DFT results

Li₃₁Zr₁₆N₃₁ (Cm, No. 8); r2SCAN; calculated band gap: 1.0 eV
SrHf4N6 (Cmcm); r2SCAN+rVV10; elongation of the equilibrium shape: 1.29; flatness of the equilibrium shape: 1.09; share of the equilibrium shape on its main form of face: 48 %; mean surface energy of the equilibrium shape: 1.92 J/m²; formation energy of a 5 nm particle: -1.681 eV per atom; sphericity of the equilibrium shape: 0.86
Hg2Mo2O7 (P-1); r2SCAN+rVV10; volume: 15 Å³ per atom
ScTiO₃ (Pnma, No. 62); HSE06; calculated band gap: 2.0 eV
Ho₃N₂ (P3̄m1, No. 164); r2SCAN+D4 (remark: 4f moments left out); net magnetic moment: 0.0 μB per atom
Al₂SiB₂ (P6₃cm, No. 185); HSE06; calculated band gap: 0.5 eV
Cs8Ga27As19 (R3); r2SCAN+rVV10; calculated band gap: 0.5 eV
HfC₃ (P3̄, No. 147); r2SCAN; density: 8.78 g/cm³; energy above competing phases: 204 meV/atom; cohesive energy: 7.66 eV/atom; states at Fermi level: 0.18 per eV per atom